Calculated properties

Within B3LYP-D4/C-PCM, water-induced Si–Ge bond scission in aqueous Si(GeH₃)₂F-GeH₃ (a molecular model of SiGe) (pure water, 3 explicit water molecules added, via the associative pathway) (remark: this method missed its lab check; ωB97M-V's barriers for Ge and SiGe are far above those from measured etch rates) is found to have a Gibbs free energy increase at 25 °C between the two points that define the ωB97M-V barrier of 93.5 kJ/mol.

Within B3LYP-D4/C-PCM, hydrolysis of SiF₃–OSiH₃ (a cluster mimicking SiO₂) at the Si–O bond promoted by H₃PO₄(aq) (explicit solvation by 3 further H2O, 1 mol dm⁻³ etchant, by an associative mechanism) (remark: this method missed its lab check) is found to have a Gibbs free energy increase at 25 °C between the two points that define the ωB97M-V barrier of 44.3 kJ/mol.

aqueous Si–Si oxidation with HO₂⁻ as the oxidant at the SiH(OH)-Si edge unit of a Si(100) cluster model (ten-atom Si cage, dangling bonds saturated with hydrogen) (stepwise oxidation mechanism, 3 additional explicit waters, etchant concentration 1 mol/L) was studied in B3LYP-D4/C-PCM (remark: this method missed its lab check), where its Gibbs free energy increase at 25 °C between the two points that define the ωB97M-V barrier equals 48.6 kJ/mol.

Within B3LYP-D4/C-PCM, Si–O bond cleavage in Si(OSiH₃)F₂-OSiH₃ (a cluster model of SiO₂) by H₂SO₄ in aqueous solution (microsolvated by 3 additional H2O, c(preassociated etchant) = 1 mol/L, associative path) (remark: this method missed its lab check) is found to have a Gibbs free energy increase at 25 °C between the two points that define the ωB97M-V barrier of 65.8 kJ/mol.